formula  symmetry  case  functional  remark  result
cubic SrTiO3  Pm-3m  interstitial Co  HSE  a lower state may be missing; less sure for a partly filled d or f shell; the host's gap is unsure; this method missed its lab check  charge-state transition level (3+/2+) referenced to the VBM 1.45 eV; charge-state transition level (3+/2+) under the CBM 1.88 eV; charge-state transition level (2+/1+) referenced to the VBM 2.91 eV; charge-state transition level (2+/1+) under the CBM 0.42 eV
ferroelectric orthorhombic ZrO$_{2}$  -  P at the O position, substitutional site 4a, first coordination shell 3 × Zr and 1 × O, average site-to-neighbour distance 2.23 Å  r2SCAN with HSE06 band edges  the host's gap may be too narrow; this method missed its lab check  charge-state transition level (3+/1+) referenced to the VBM 2.83 eV; charge-state transition level (3+/1+) under the CBM 2.67 eV; charge-state transition level (1+/1-) referenced to the VBM 3.21 eV; charge-state transition level (1+/1-) under the CBM 2.29 eV
substrate-free 1L 2H-WSe$_{2}$ with one W adatom  -  -  dielectric-dependent range-separated hybrid r2SCAN  the same atoms are lower as another defect; such values missed their lab check  charge-state transition level (0/1-) referenced to the VBM 1.84 eV; charge-state transition level (0/1-) under the CBM 0.73 eV; (0/-1) charge transition level relative to the vacuum level -3.92 eV
α-quartz SiO$_{2}$  -  Au interstitial  r2SCAN with HSE06 band edges  a lower state may be missing; spin-orbit coupling matters here, and is left out; less sure for a partly filled d or f shell; the host's gap may be too narrow  charge-state transition level (1+/1-) referenced to the VBM 4.96 eV; charge-state transition level (1+/1-) under the CBM 2.84 eV
zincblende AlSb  -  Ru interstitial  r2SCAN+rVV10 with HSE06 band edges  a lower state may be missing; spin-orbit coupling matters here, and is left out; less sure for a partly filled d or f shell; a charge may not be stable  charge-state transition level (2+/1+) referenced to the VBM 0.09 eV; charge-state transition level (2+/1+) under the CBM 1.67 eV; charge-state transition level (0/2-) referenced to the VBM 1.50 eV; charge-state transition level (0/2-) under the CBM 0.25 eV
cubic diamond (C)  -  Cd substitutional  DD-RSH-CAM  not converged with the cell's size  charge-state transition level (1-/2-) referenced to the VBM 3.68 eV; charge-state transition level (1-/2-) under the CBM 1.88 eV
Sn-substitutional Ge in freestanding ML 1T-SnS$_{2}$  -  -  HSE  such values missed their lab check  charge-state transition level (1-/2-) referenced to the VBM 3.12 eV; charge-state transition level (1-/2-) under the CBM -0.59 eV; (-1/-2) charge transition level relative to the vacuum level -4.32 eV; charge-state transition level (2+/0) referenced to the VBM 0.38 eV; charge-state transition level (2+/0) under the CBM 2.15 eV; (+2/0) charge transition level relative to the vacuum level -7.06 eV
m-HfO$_{2}$  -  N interstitial  DD-RSH-CAM  a lower state may be missing; a charge may not be stable; this method missed its lab check  charge-state transition level (1+/0) referenced to the VBM 3.18 eV; charge-state transition level (1+/0) under the CBM 3.61 eV; charge-state transition level (0/1-) referenced to the VBM 3.37 eV; charge-state transition level (0/1-) under the CBM 3.41 eV
B-Nb$_{2}$O$_{5}$  -  Si at the Nb position  DD-RSH-CAM  this method missed its lab check  charge-state transition level (3+/1-) referenced to the VBM 2.56 eV; charge-state transition level (3+/1-) under the CBM 2.41 eV
sinoite (Si$_{2}$N$_{2}$O)  -  Al at the Si position, most stable geometry for each charge state  DD-r2SCAN  not checked against measurements  charge-state transition level (1+/0) referenced to the VBM 0.92 eV; linear pressure coefficient of ε(+1/0) − E$_{VBM}$ 11 meV/GPa; linear pressure coefficient of E$_{CBM}$ − ε(+1/0) 52 meV/GPa
excess In atom dissolved in methylated organosilicate (SiCOH), one –CH3 per Si  -  averaged over cells with only the lowest-energy site of each counted  PBEsol on r2SCAN geometries  not checked against measurements; the glass is a bond-switching model; inside a band  charge-state transition level (2+/1+) referenced to the VBM -0.80 eV
beta-Si$_{3}$N$_{4}$  -  Ta at the Si position, most stable geometry for each charge state  r²SCAN  not checked against measurements  charge-state transition level (1+/0) referenced to the VBM 2.52 eV; linear pressure coefficient of ε(+1/0) − E$_{VBM}$ 8 meV/GPa; linear pressure coefficient of E$_{CBM}$ − ε(+1/0) 7 meV/GPa
HfZrO4  Cmmm  Ge on Hf's site  HSE  the carriers may be the host's own; a charge may not be stable; the host's gap may be too narrow  charge-state transition level (2+/0) referenced to the VBM 0.49 eV; charge-state transition level (2+/0) under the CBM 4.83 eV
zincblende Ge$_{0.5}$Si$_{0.5}$  F$\bar{4}$3m  Sr at the Si position  G0W0 from r2SCAN + r2SCAN relaxation energies  a charge may not be stable; not converged with the cell's size; not checked against measurements  charge-state transition level (1-/2-) referenced to the VBM 0.97 eV
nitrogen atom replacing selenium in a free-standing 2H-MoSe$_{2}$ monolayer  -  -  HSE  such values missed their lab check  charge-state transition level (1+/0) referenced to the VBM -0.08 eV; charge-state transition level (1+/0) under the CBM 2.06 eV; (+1/0) charge transition level relative to the vacuum level -5.80 eV; charge-state transition level (0/1-) referenced to the VBM 0.93 eV; charge-state transition level (0/1-) under the CBM 1.05 eV; (0/-1) charge transition level relative to the vacuum level -4.79 eV
wurtzite CdSe  P63mc  interstitial O  r2SCAN+rVV10 with HSE06 band edges  a lower state may be missing; spin-orbit coupling matters here, and is left out  charge-state transition level (1+/0) referenced to the VBM 0.22 eV; charge-state transition level (1+/0) under the CBM 1.37 eV